| crystal | space group | theory | hole eff. mass (directional harmonic avg.) [mₑ] |
|---|---|---|---|
| MgZnSe2 | R3m | DFT (PBEsol) | 0.305 |